crystal  system  functional  remark  result
clean Mo(110)  reaction Mo(MeCp)(CO)2(NO) → O* + C8H7MoNO2* (Mo(MeCp)(CO)2(NO) = dicarbonyl(methylcyclopentadienyl)(nitrosyl)molybdenum) at a full inhibitor layer of (dimethylamino)trimethylsilane (bound by SiMe3(NMe2) → SiC5H14N* + ½ H2; 2.0 per nm²), A = 1.54 nm² per cell  rev-vdW-DF2//r2SCAN+rVV10  not checked against measurements; the inhibitors move aside, over an unknown barrier  reaction energy to the adsorbed products, relative to the separated reactants -6.36 eV
RuCl4* + Si* -> RuCl3* + SiCl* on Ru (0001)  -  optB88-vdW//rev-vdW-DF2  this method puts whole depositions too far uphill  reaction energy with each species adsorbed separately 0.27 eV
the reaction SiN* → N* + Si* on Rh(211)  -  RPBE//rev-vdW-DF2  not checked against measurements  reaction energy with each species adsorbed separately -0.57 eV
a-SiO2 with a surface OH coverage of 4.1 per nm²  reaction O-H* + TaCl5 → O-TaCl4* + HCl, A = 1.45 nm² per cell  ωB97M-V//r2SCAN+rVV10  not checked against measurements; one patch of a glass that a learned potential made; the slab has a lower form  reaction energy to the adsorbed products, relative to the separated reactants -1.23 eV; reaction energy from the separated reactants to the separated products -1.03 eV; desorption energy of the gaseous by-product 0.19 eV
a-Al2O3 with a surface OH coverage of 7.2 per nm²  reaction [C6H13S]* + Mo(CO)6 → [C6H13S]Mo(CO)5* + CO at a full inhibitor layer of hexanethiol (bound by HexSH + OH* → C6H13S* + H2O; 4.5 per nm²), A = 1.11 nm² per cell  optB88-vdW//r2SCAN+rVV10  not checked against measurements; one patch of a glass that a learned potential made; the slab has a lower form  reaction energy to the adsorbed products, relative to the separated reactants 1.10 eV; reaction energy from the separated reactants to the separated products 1.11 eV